{"formula": "BaPb intermetallic", "sg": "Cmcm", "case": "r2SCAN-optimized geometry with lattice parameters c < a < b", "xc": "HSE06 + Boltzmann transport with a constant mean free path", "remark": "the same calculation in r2SCAN missed its lab check; so anisotropic that a polycrystal's value can lie far from the mean", "apparent carrier density from the size of the mean Hall coefficient at 295 K [×10²² cm⁻³]": 0.252, "Hall mobility at 295 K per nm of mean free path [cm²/(V s)]": 3.98}
{"formula": "Ni3Sn4", "sg": "C2/m", "case": "r2SCAN structure, axes b < c < a", "xc": "r²SCAN + spin-orbit coupling + Boltzmann transport with a constant mean free path", "remark": "the same calculation in r2SCAN missed its lab check; so anisotropic that a polycrystal's value can lie far from the mean", "apparent carrier density from the size of the mean Hall coefficient at 295 K [×10²² cm⁻³]": 1.80, "Hall mobility at 295 K per nm of mean free path [cm²/(V s)]": 2.41}